Calculated properties

When MoCl₅* dissociation to MoCl₄* + Cl* on Si/Mo(110) with 10.7 Si atoms/nm² (A = 1.12 nm²) is calculated with harmonic transition-state theory on r2SCAN+rVV10//rev-vdW-DF2 (remark: the same calculation in rev-vdW-DF2 missed its lab check on clean surfaces' barriers; an adsorbed state may be short-lived; it may split as it lands; no saddle, as the path falls straight to the products; may be too fast, as any rise to the separated fragments isn't counted), the log10 of the rate constant of the forward reaction in s⁻¹ at 200 °C is 8.4, the log10 of the rate constant of the forward reaction in s⁻¹ at 300 °C is 9.1 and the log10 of the rate constant of the forward reaction in s⁻¹ at 400 °C is 9.6.
We ran harmonic transition-state theory on r2SCAN+rVV10//rev-vdW-DF2 on the reaction Ir(cod)(Cp)* → Ir(Cp)* + cod* on Ir(111) precovered with 5.6 NH per nm² (1.61 nm² cell, cod: 1,5-cyclooctadiene) (remark: the same calculation in rev-vdW-DF2 missed its lab check on clean surfaces' barriers; the layer has a lower arrangement that the search missed; the search may have missed a lower arrangement of the layer; DFT didn't follow the whole path; may be too fast, as any rise to the separated fragments isn't counted) and found that its log10 of the rate constant of the forward reaction in s⁻¹ at 200 °C is -10.6, its log10 of the rate constant of the forward reaction in s⁻¹ at 300 °C is -6.3, its log10 of the rate constant of the forward reaction in s⁻¹ at 400 °C is -3.3 and its log10 of the reactive sticking coefficient at 300 °C, neglecting site blocking by the layer is -13.5.